DFT results

At the PBEsol level, PbTiTa2Se8 (lead titanium tantalum selenide) (space group Cm, #8) ((001) biaxial strain, ε = +2.4%) shows an E(ε) − E(0) of 9.013 meV per atom and a mean in-plane stress σ∥ (positive = tensile) of 2.283 GPa.

At the PBEsol level, zinc-blende BP ((110) biaxial strain, ε = -2.4%) shows an E(ε) − E(0) of 19.24 meV per atom and a mean in-plane stress σ∥ (positive = tensile) of -11.39 GPa.

According to GFN1-xTB (tight binding), BN (space group F-43m, #216) (uniaxial strain ε = -1.5% along [111]) has an E(ε) − E(0) of 4.033 meV per atom and a tension-positive uniaxial stress of -14.76 GPa.

At the rigid-ion Morse (force field) level, Ba2TiSnO6 (barium titanium tin oxide) (space group P4/mmm, #123) ((110) biaxial strain, ε = -2%) shows an E(ε) − E(0) of 11.47 meV per atom and a mean in-plane stress σ∥ (positive = tensile) of -7.051 GPa.

According to rev-vdW-DF2, Sn6S5Se (space group Amm2) (-2% biaxial strain in the (001) plane) has an E(ε) − E(0) of 7.773 meV per atom and a mean in-plane stress σ∥ (positive = tensile) of -2.535 GPa.

At the PBEsol level, a 2D form of As2Te3 (uniaxial Δa/a0 = -0.75%, with a the shortest lattice vector) shows an E(ε) − E(0) of 0.560 meV per atom and an in-plane uniaxial stress (+ tensile, − compressive) of -0.500 N/m.

At the PBE level, FeNiB2 (space group Pmc21) (-2.25% uniaxial strain along [100]) shows an E(ε) − E(0) of 4.361 meV per atom and a tension-positive uniaxial stress of -6.670 GPa.

According to MACE-MPA-0 (machine-learned potential), BaSrTi2O6 (barium strontium titanium oxide) (space group Pm, #6) ((100) in-plane biaxial strain of +2.4%, no out-of-plane cell relaxation) has an E(ε) − E(0) of 12.29 meV per atom and a mean in-plane stress σ∥ (positive = tensile) of 5.794 GPa.

At the PET-OMat-S (machine-learned potential) level, K2HgO2 (potassium mercury oxide) (space group I4/mmm, #139) (uniaxial strain ε = -0.5% along [110]) shows an E(ε) − E(0) of 0.064 meV per atom and a tension-positive uniaxial stress of -0.183 GPa.

At the PET-OMat-S (machine-learned potential) level, GeSiO4 (space group Cmmm, #65) ((001) in-plane biaxial strain of +2%, no out-of-plane cell relaxation) shows an E(ε) − E(0) of 9.401 meV per atom and a mean in-plane stress σ∥ (positive = tensile) of 7.954 GPa.

According to PBEsol, Ba2HfZrO6 (space group Fm-3m) (-1% biaxial strain in the (001) plane) has an E(ε) − E(0) of 3.759 meV per atom and a mean in-plane stress σ∥ (positive = tensile) of -3.983 GPa.

According to PBE+D3(BJ), Zr2Sn3Se10 (zirconium tin selenide) (space group C2/m, #12) ((100) biaxial strain, ε = +2%) has an E(ε) − E(0) of 5.078 meV per atom and a mean in-plane stress σ∥ (positive = tensile) of 1.590 GPa.

At the PET-MAD-S 1.6 (machine-learned potential) level, a 2D form of BiSb3Se2Te4 (uniaxially strained by +1% along a shortest lattice vector, transverse dimensions unchanged) shows an E(ε) − E(0) of 0.534 meV per atom and an in-plane uniaxial stress (+ tensile, − compressive) of 0.547 N/m.

At the PET-OMat-S (machine-learned potential) level, Hf3Ti5N8 (hafnium titanium nitride) (space group P2/m, #10) ((001) in-plane biaxial strain of +3%, no out-of-plane cell relaxation) shows an E(ε) − E(0) of 32.76 meV per atom and a mean in-plane stress σ∥ (positive = tensile) of 15.79 GPa.

At the PBEsol level, Sc2AlN3 (scandium aluminum nitride) (space group C2/m, #12) (uniaxially strained by -4.5% along [100], zero transverse strain) (remark: doubtful) shows an E(ε) − E(0) of 33.03 meV per atom.

According to PET-MAD-S 1.6+D3(BJ) (machine-learned potential), InGa2AlSe4 (space group P3m1) (+2% biaxial strain in the (0001) plane) has an E(ε) − E(0) of 6.812 meV per atom and a mean in-plane stress σ∥ (positive = tensile) of 2.064 GPa.

At the SevenNet-l3i5 (machine-learned potential) level, Hf2Sn2S7Se (space group Cm) (+3% uniaxial strain along [001]) shows an E(ε) − E(0) of 3.261 meV per atom and a tension-positive uniaxial stress of 1.375 GPa.

According to PBEsol, the Lu-Pd-In compound LuPdIn (space group P-62m, #189) ((0001) in-plane biaxial strain of +2%, no out-of-plane cell relaxation) (remark: doubtful) has an E(ε) − E(0) of 11.84 meV per atom.

According to Tersoff (force field), GeSi7 (space group R3) (-3% biaxial strain in the (0001) plane) has an E(ε) − E(0) of 17.07 meV per atom and a mean in-plane stress σ∥ (positive = tensile) of -4.967 GPa.

According to PBE, PbZrO3 (lead zirconium oxide) (space group Amm2, #38) ((001) biaxial strain, ε = +2.4%) has an E(ε) − E(0) of 12.69 meV per atom and a mean in-plane stress σ∥ (positive = tensile) of 5.610 GPa.

According to MACE-MPA-0 (machine-learned potential), B2 AlIr (space group Pm-3m, #221) (uniaxially strained by -3% along [111], zero transverse strain) has an E(ε) − E(0) of 19.26 meV per atom and a tension-positive uniaxial stress of -16.05 GPa.

According to PET-OMat-S (machine-learned potential), the Au-Cu-Pb-Sn compound AuCuPb4Sn4 (space group C2, #5) ((001) biaxial strain, ε = -1%) has an E(ε) − E(0) of 1.071 meV per atom and a mean in-plane stress σ∥ (positive = tensile) of -0.631 GPa.

At the CHGNet 0.3.0 (machine-learned potential) level, MgHgF4 (magnesium mercury fluoride) (space group Cmmm, #65) ((100) biaxial strain, ε = -0.8%) shows an E(ε) − E(0) of 1.024 meV per atom and a mean in-plane stress σ∥ (positive = tensile) of -1.428 GPa.

At the PBE level, α-InCuSe2 (uniaxial strain ε = +3% along [110]) shows an E(ε) − E(0) of 3.921 meV per atom and a tension-positive uniaxial stress of 1.730 GPa.